First-principles data

At the r2SCAN+rVV10 level, CrTa2SeS5 (Cm, No. 8) shows a mean Bader charge (Cr) of 1.21 e, a mean Bader charge (Ta) of 1.91 e, a mean Bader charge (Se) of -0.66 e and a mean Bader charge (S) of -0.87 e.

At the r2SCAN meta-GGA level, Nb3AuSn (P2_1/m, No. 11) shows a mean Bader charge (Nb) of 0.56 e, a mean Bader charge (Au) of -1.13 e and a mean Bader charge (Sn) of -0.56 e.

At the r2SCAN meta-GGA level, PdAg3Au8 (P-1, No. 2) shows a mean Bader charge (Pd) of 0.04 e, a mean Bader charge (Ag) of 0.27 e and a mean Bader charge (Au) of -0.11 e.

At the r2SCAN meta-GGA level, Hf3Co2Ir (P4/mmm) shows a mean Bader charge (Hf) of 1.50 e, a mean Bader charge (Co) of -1.30 e and a mean Bader charge (Ir) of -1.90 e.